DFT results

r²SCAN predicts that a Bi_Te center in Pt2Se3Te [No. 6] (1/4 substitution) has a DOS within ~0.4 eV of E_F of 0.232 states/eV per atom.

GGA-PBEsol gives SrMn2C2 [No. 139] (remark: doubtful: it relaxed to a cell whose proportions differ from the given one's by over 8%) a lowest optical-branch frequency at the BZ center (negative for an imaginary mode) of 99.32 cm-1.

HSE gives Ca3SO5 [Imm2] a calculated band gap of 3.38 eV.

PET-OMat-S (machine-learned potential) predicts that PdRh3Ni4As2P2 [I4mm] has a B_0 of 194 GPa.

revTPSS predicts that a neutral Pm interstitial in Pm2O3 [P-3m1] (30-atom cell, O-rich) (remark: doubtful: it includes the strain energy of another functional's geometry) has an energy of formation of 13.32 eV.

HSE predicts that a (010) film of CaMg2Cu2 (about 9 Å thick (on the ordered crystal's own axes), with In for the outermost Mg) has a calculated band gap of 0.00 eV.

HSE predicts that a (100) slab of BaSr2Zn4 [No. 71] (slab thickness = 4.4 Å) has a calculated band gap of 0.00 eV.

PET-OMat-S (machine-learned potential) predicts that an Er-for-Sn substitution in ilmenite CdSnO3 [R-3, No. 148] (1-in-8 replacement) has an energy of substitution of -3.35 eV.

GGA-PBEsol predicts that Ti5Al [No. 65] has a volume of 16.3 Å3/atom.

GGA-PBEsol predicts that a (010) slab of TlGeI3 [No. 62] (slab thickness = 4.3 Å) has a γ_surf of 0.13 J m⁻².

vdW-DF-cx predicts that a Ru_Mg center in pyrite-type MgO2 (1/8 substitution) has a M_tot per cell of 2 Bohr magnetons and a largest local magnetic moment (spin contribution) of 0.838 Bohr magnetons.

r²SCAN predicts that an As_Se center (site 2 of 3) in BaSrGeSe4 [No. 11] (1/16 substitution) has a M_tot per cell of 1 Bohr magnetons and a largest local magnetic moment (spin contribution) of 0.385 Bohr magnetons.

SOGGA predicts that a Ni_Zn center (site 5 of 5) in Cd3Zn5O8 [No. 156] (1/15 substitution) (remark: doubtful: the moment doesn't fit the electron count, so bands are partly filled on this k-mesh) has a M_tot per cell of 2.124 Bohr magnetons and a largest local magnetic moment (spin contribution) of 1.604 Bohr magnetons.

GGA-PBEsol predicts that BaCa2Mg2Sn2 [No. 166] (remark: without LO-TO splitting) has a highest Γ-point phonon frequency of 257 cm-1.

r²SCAN predicts that a neutral V_Sr center in Sr2InTaO6 [No. 12] (supercell size: 30 atoms, reference: pure elements) has an energy of formation of 9.84 eV.

GGA-PBEsol predicts that CoS2Cl2 [No. 12] has a volume of 20.1 Å3/atom.